{"compound": "RuOF", "space_group": "P3m1", "method": "DFT (PBEsol)", "DOS near EF (about ±0.2 eV) [states/eV per atom]": 0.609, "⟨vF⟩ [10⁵ m/s]": 1.206, "degree of spin polarisation around EF [%]": 17.73, "largest local magnetic moment (spin contribution) [μB]": 0.706}
{"compound": "Cu3AgLa2", "space_group": "Pmm2", "method": "HSE03", "DOS near EF (about ±0.2 eV) [states/eV per atom]": 0.564}
{"compound": "Cd2LaCa", "space_group": "Fm-3m", "system": "at the lattice parameters of CaLaRh2", "method": "optB88-vdW", "DOS near EF (about ±0.2 eV) [states/eV per atom]": 0.568, "⟨vF⟩ [10⁵ m/s]": 5.579}
{"compound": "Ir2TiY", "space_group": "P4/mmm", "method": "vdW-DF-cx", "DOS near EF (about ±0.2 eV) [states/eV per atom]": 0.806, "⟨vF⟩ [10⁵ m/s]": 3.143}
{"compound": "GaZn2Zr2Ge", "space_group": "P-6m2", "method": "optPBE-vdW", "DOS near EF (about ±0.2 eV) [states/eV per atom]": 0.302}
{"compound": "CoMn", "space_group": "Cmmm", "method": "DFT (PBEsol)", "remark": "not the ground state; doubtful", "DOS near EF (about ±0.2 eV) [states/eV per atom]": 1.029, "degree of spin polarisation around EF [%]": 1.56, "largest local magnetic moment (spin contribution) [μB]": 1.973}
{"compound": "CoRuTiP2", "space_group": "I-4m2", "method": "r2SCAN+rVV10", "DOS near EF (about ±0.2 eV) [states/eV per atom]": 0.489}
{"compound": "Ag2TiHf", "space_group": "P4mm", "method": "HSE06 hybrid DFT", "DOS near EF (about ±0.2 eV) [states/eV per atom]": 0.461, "⟨vF⟩ [10⁵ m/s]": 4.915}